With HSE06 on r2SCAN geometries, we obtain for an O atom (bonded to 1 Ga and 2 Zn at 1.78 to 2.02 Å) in amorphous InGaZnO4 of low density (5.24 g/cm³) (defect-free, quenched sample 8) (remark: such values missed their lab check; a learned potential made the glass) a ¹⁷O quadrupolar coupling constant C_Q of 3.97 MHz.